Calculated properties

A Mg–vacancy defect pair (MgGa–VN) in hexagonal gallium(III) nitride (M_tot = 0 μ_B at q = +2, M_tot = 1 μ_B at q = +1) was studied in DD-r²SCAN (remark: one charge is never the lowest (negative U)), where its transition level ε(2+/+) measured from the VBM equals 1.03 eV and its transition level ε(2+/+) measured down from the CBM equals 2.66 eV. Within r²SCAN with HSE06 band edges, Ta on the C site (TaC) in silicon carbodiimide nitride (Aea2) (remark: spin-orbit coupling matters here, and is left out; less sure for a partly filled d or f shell; an unsure finite-size correction; the carriers may be the host's own; a charge may not be stable; the host's gap may be too narrow; this method missed its lab check) is found to have a transition level ε(2−/3−) measured from the VBM of 4.44 eV and a transition level ε(2−/3−) measured down from the CBM of 1.33 eV.